Calculated properties

We ran DD-r²SCAN on Al on Si's site next to interstitial H in α-quartz SiO2 (P3221) (net spin 1 μB at charge -1 and 0 μB at charge -2) (remark: one charge is never the lowest (negative U); the pair isn't bound at some charges) and found that its mass-weighted displacement ΔQ between the charge states (-1/-2) is 4.51 amu^½ Å and its largest displacement of an atom between the charge states (-1/-2) is 1.29 Å. We ran DFT-HSE06 on a tin substitutional on zirconium (SnZr) in m-ZrO2 (total magnetization (μB): 1 for q = +1, 0 for q = 0) and found that its mass-weighted displacement ΔQ between the charge states (+1/0) is 2.64 amu^½ Å and its largest displacement of an atom between the charge states (+1/0) is 0.16 Å.